formula & case & method & remark & binding energy of the Co 2p3/2 photoemission line (zero at the Fermi level, calibrated using one measured line) [eV] \\
\hline
pristine cobalt (0001) substrate & surface Co atom (bonded to 9 Co, and to Cl and Hf of the adsorbate; 0.1 Å above the adsorbate-free surface's top heavy atom; one of 2 alike) beside intact adsorbed HfCl4, at a coverage of 1.19/nm² & RPBE ΔSCF on r2SCAN+rVV10 geometries & its lab check passed, but had no case like this; its calibration, in a metal, may not carry over; about the mean of a spin-split line & 778.12 \\
bare CoSi2(111), ending in a Si-Co-Si trilayer & surface Co atom (bonded to 7 Si, and to Al of the adsorbate; 0.6 Å below the adsorbate-free surface's top heavy atom) beside intact adsorbed AlCl3, coverage 0.91 per nm² & r2SCAN ΔSCF on r2SCAN+rVV10 geometries & its lab check passed, but had no case like this; its calibration, in a metal, may not carry over & 778.74 \\